Computed values

formula & symmetry & functional & result \\
\hline
tetragonal CuIrLaGe2 & I-4m2 & r²SCAN & reflectivity for light of wavelength 450 nm 43 %; reflectivity for light of wavelength 550 nm 42 %; reflectivity for light of wavelength 633 nm 43 %; reflectivity for light of wavelength 650 nm 43 % \\
orthorhombic Ga4SrSe7 & Pmn2_1 & r2SCAN+rVV10 & VB1–VB2 splitting 0.00 eV \\
BaCaLa2Ni & P4/mmm & r²SCAN & avg. Bader vol. (Ba) 41.6 Å^3; avg. Bader vol. (Ca) 20.1 Å^3; avg. Bader vol. (La) 44.4 Å^3; avg. Bader vol. (Ni) 37.2 Å^3 \\
orthorhombic FeSc2B6 & Pbam & r²SCAN & ε2 at 0.5 eV excluding the intraband (Drude) term 24; ε2 at 0.75 eV excluding the intraband (Drude) term 20; ε2 at 1 eV excluding the intraband (Drude) term 20; ε2 at 1.25 eV excluding the intraband (Drude) term 17; ε2 at 1.5 eV excluding the intraband (Drude) term 22; ε2 at 2 eV excluding the intraband (Drude) term 18 \\
Ba3In4Bi2 & C2/m & r2SCAN+rVV10 & mean atomic volume 35 Å3/atom \\
orthorhombic Zn2Cu4Ge & Cmmm & r²SCAN & Cu–Cu nearest-neighbor distance 2.50 Å; minimum copper–germanium bond distance d_min 2.51 Å; minimum copper–zinc bond distance d_min 2.52 Å \\
tetragonal Pd5PaLi2 & I4/mmm & r²SCAN & mean Bader charge on lithium atoms 0.85 e; mean Bader charge on protactinium atoms 1.73 e; mean Bader charge on palladium atoms -0.68 e \\
cubic CoSbSe & P2_13 & r²SCAN & abs(CQ) for Sb 511 MHz; highest Sb NQR frequency 153 MHz; EFG Vzz (Se) 7.58 ×10²¹ V/m²; asymmetry parameter η of the Se EFG tensor 0.00 \\